Computed values

formula, symmetry, system, functional, remark, result
Ta3Pb3C4Ge2, P3m1, -, r2SCAN+rVV10, doubtful, density of states within about 0.4 eV of the Fermi level 0.479 states/eV per atom
Co3NiSi8, R-3m, "-3% uniaxial strain along [1-100], other dimensions held", LDA, -, "density of states within about 0.4 eV of the Fermi level 0.248 states/eV per atom; energy relative to the unstrained cell 11.46 meV/atom; uniaxial stress, positive in tension -10.37 GPa"